Task: estimate the DFT-LDA result for parallel-stacked bilayer CaI2 (AbC AbC) (stacking written from the bottom layer up, anion sites capitalized) (remark: not checked against measurements).
Answer: valence band maximum relative to the vacuum above -6.695 eV and conduction band minimum relative to the vacuum above -3.280 eV

Q: What does rev-vdW-DF2 with spin-orbit coupling give for an antiparallel bilayer of H-WTe2 on GaS in AbbA BaB stacking (sites lettered from the bottom, anions in capitals, strained to a common lattice) (remark: not checked against measurements)?
A: The valence band maximum relative to the vacuum above (at K) is -4.690 eV, the share of the valence band maximum on layer 1 from the bottom is 1 %, the share of the valence band maximum on layer 2 from the bottom is 99 %, the conduction band minimum relative to the vacuum above (at K) is -3.973 eV, the share of the conduction band minimum on layer 1 from the bottom is 2 % and the share of the conduction band minimum on layer 2 from the bottom is 98 %.